Calculated properties

PBE gives an ultrathin sheet of WSe$_{2}$ an ionization potential (IP) of 4.99 eV.